At the MACE-MPA-0 (machine-learned potential) level, Pd8Al in I4/mmm shows a bulk modulus of 152 GPa.
At the EAM (force field) level, CuCoPtTi in P21/m, No. 11 shows a bulk modulus of 159 GPa.
According to PBEsol, Rb3RhH6 in Fm-3m has a bulk modulus of 25 GPa.
At the PBEsol level, Zr2Si2TeSe in P4mm, No. 99 shows a bulk modulus of 91 GPa.
At the PBEsol level, Sn4PSe3 in I4/mmm, No. 139 shows a bulk modulus of 61 GPa.
According to MACE-MPA-0 (machine-learned potential), LuCa2SbO6 in R-3, No. 148 has a bulk modulus of 132 GPa.
According to PET-MAD-S 1.6 (machine-learned potential), Y3Sc2 in C2/c has a bulk modulus of 41 GPa.
According to PBEsol, Mg3RhGa2 in Immm has a bulk modulus of 71 GPa.